First-principles data

Formula; Symmetry; System; Method; Remark; Result
In; No. 139; slip along [100] on the (011) plane; RPBE on r²SCAN geometries; not checked against measurements; unstable stacking fault energy γ_usf with relaxation only normal to the slip plane 58.6 mJ/m²
BeO; No. 186; glide on (10-10) with slip vector 1/3[-12-10], between atomic planes 1.55 Å apart, under 2% compressive biaxial strain in the plane; HSE06 on r²SCAN geometries; not checked against measurements; unstable stacking energy, atoms relaxed laterally as well as along the fault normal 2482 mJ/m²
CdSe; No. 216; glide on (110) with slip vector 1/2[1-10]; PBEsol on r²SCAN geometries; not checked against measurements; unstable stacking energy, atoms relaxed laterally as well as along the fault normal 573 mJ/m²
TiSi2; Cmcm; slip by [100] on (001), between atomic planes 1.78 Å apart, axes a < c < b; LDA on r²SCAN geometries; not checked against measurements; unstable stacking energy, atoms relaxed laterally as well as along the fault normal 1540 mJ/m²
Si; Fd-3m; slip by 1/2[1-10] on (111), in the glide set; r²SCAN; not checked against measurements; "unstable stacking energy, atoms relaxed laterally as well as along the fault normal 1910 mJ/m²; position of the unstable stacking fault as a fraction of the slip vector (normal and lateral relaxation) 0.75"
CdS; No. 186; glide on (10-10) with slip vector 1/3[-12-10], between atomic planes 2.36 Å apart, under 2% compressive biaxial strain in the plane; LDA on r²SCAN geometries; not checked against measurements; unstable stacking fault energy γ_usf with relaxation only normal to the slip plane 480 mJ/m²
SiC; No. 186; glide on (0001) with slip vector 1/3[2-1-10], 4H polytype, in the shuffle set; r²SCAN; not checked against measurements; "unstable stacking fault energy γ_usf with relaxation only normal to the slip plane 4288 mJ/m²; fractional slip displacement at the energy maximum, relaxed only along the plane normal 0.5; ideal shear strength (atoms relaxed only normal to the slip plane) 44.87 GPa"
PbSe; Fm-3m; slip by 1/2[1-10] on (110); LDA on r²SCAN geometries; "not checked against measurements; the crystal is soft or unstable, so it depends on the cell's height"; unstable stacking fault energy γ_usf with relaxation only normal to the slip plane 460 mJ/m²
Ag; Fm-3m; slip by 1/6[11-2] on (111), under 3% tensile strain along the plane's normal, counting the work against that constant stress; r²SCAN; not checked against measurements; "unstable stacking fault energy γ_usf with relaxation only normal to the slip plane 74.9 mJ/m²; fractional slip displacement at the energy maximum, relaxed only along the plane normal 0.52; ideal shear strength (atoms relaxed only normal to the slip plane) 1.35 GPa; generalised stacking fault energy at complete slip, with relaxation restricted to the normal direction 13.1 mJ/m²"
GaN; No. 186; glide on (0001) with slip vector 1/3[1-100], in the glide set, with 2×10²⁰ free holes per cm³; PBEsol on r²SCAN geometries; not checked against measurements; "unstable stacking fault energy γ_usf with relaxation only normal to the slip plane 1790 mJ/m²; generalised stacking fault energy at complete slip, with relaxation restricted to the normal direction 42.7 mJ/m²"
MoP; P-6m2; slip by 1/3[2-1-10] on (01-11); RPBE on r²SCAN geometries; not checked against measurements; unstable stacking energy, atoms relaxed laterally as well as along the fault normal 1826 mJ/m²
ZnTe; No. 216; glide on (111) with slip vector 1/2[1-10], in the shuffle set, with 10×10²⁰ free electrons per cm³; LDA on r²SCAN geometries; not checked against measurements; unstable stacking fault energy γ_usf with relaxation only normal to the slip plane 520 mJ/m²